Computed values

DFT-r2SCAN gives rhombohedral Ge3Te4 (R-3m) a room-temperature resistivity of 68.5 μΩ·cm.
DFT-PBEsol predicts that tetragonal zirconium aluminum silicide Zr2Al5Si (P-4m2) has a room-temperature resistivity of 15.2 μΩ·cm.
DFT-r2SCAN predicts that hexagonal scandium molybdenum carbide Sc4Mo5C9 (P-6m2) has a room-temperature resistivity of 98.0 μΩ·cm.
DFT-r2SCAN gives PrNiGe (Pnma) a room-temperature resistivity of 123.0 μΩ·cm.
DFT-r2SCAN predicts that monoclinic intermetallic HfNbBi2 (P21/m) has a room-temperature resistivity of 23.3 μΩ·cm.
DFT-r2SCAN gives trigonal Sc2H2S (P-3m1) a room-temperature resistivity of 14.7 μΩ·cm.
DFT-r2SCAN gives orthorhombic lutetium gallium selenide Lu3GaSe2 (Immm) a room-temperature resistivity of 24.0 μΩ·cm.
DFT-PBEsol gives tetragonal ordered PtHg0.25Zn0.75 (P4/mmm) a room-temperature resistivity of 3.9 μΩ·cm.
DFT-r2SCAN gives hexagonal Li4B3C5 (P-6m2) a room-temperature resistivity of 14.2 μΩ·cm.
DFT-r2SCAN gives hexagonal intermetallic Mg2Ni9Ga8 (P6/mmm) a room-temperature resistivity of 8.8 μΩ·cm.
DFT-r2SCAN predicts that cubic intermetallic ScNiZnSn (F-43m) has a room-temperature resistivity of 33.3 μΩ·cm.
DFT-r2SCAN gives CsCl-type RhMg a room-temperature resistivity of 4.4 μΩ·cm.
DFT-r2SCAN predicts that Hf4InSnC2 (P-6m2) has a room-temperature resistivity of 18.9 μΩ·cm.
DFT-PBEsol predicts that monoclinic scandium hafnium boride ScHfB4 (C2/m) has a room-temperature resistivity of 8.4 μΩ·cm.
DFT-r2SCAN predicts that hexagonal hafnium titanium boride HfTi2B6 (P6/mmm) has a room-temperature resistivity of 6.7 μΩ·cm.
DFT-PBEsol gives rhombohedral titanium silver carbide Ti4Ag9C3 (R-3m) a room-temperature resistivity of 8.6 μΩ·cm.